## rhombohedral Ag2Mg2CO in R3m
MACE-MPA-0 (machine-learned potential) results
softest optical mode frequency at q = 0 (negative if unstable): -117.2 cm^-1

## TiSi in Cmmm, +1% uniaxial strain along [100]
DFT (PBE) results
softest optical mode frequency at q = 0 (negative if unstable): 139.5 cm^-1